{"compound": "tetragonal Cu4Ga8La", "space_group": "I4/mmm", "method": "r2SCAN", "permittivity at 633 nm (ε1)": -18, "permittivity at 633 nm (ε2)": 34}